formula & symmetry & case & functional & shortest In-As distance (among the unstrained crystal's neighbours, at the highest stress) [Å] & longest In-As distance (among the unstrained crystal's neighbours, at the highest stress) [Å] \\
\hline
InAs & #216 & under (110)[001] shear, all other stress components relaxed & r2SCAN & 2.61 & 2.81 \\